MoPt2S6 in C2/m by rVV10 (remark: without LO-TO splitting) → highest optical phonon frequency at Γ 324 cm-1
MoN in P63/mmc, +1% uniaxial strain along [0001], other dimensions held by DFT-HSE06 → density of electronic states g(E) within roughly 0.2 eV on either side of the Fermi level 0.278 states/eV per atom, strain energy E_s 2.421 meV atom⁻¹, stress along the uniaxial loading direction (positive for tension) 8.090 GPa